Calculated properties

With PBEsol, we obtain for TlCu2TaS4 (Ama2) (under biaxial strain of +2.4% in the (001) plane) (remark: doubtful) a hole mass (harmonic mean over directions) of 1.180 m_e.

With PBEsol, we obtain for Ta2O5 (I4/mmm) (P = 5 GPa) a change in volume of -3.206 %.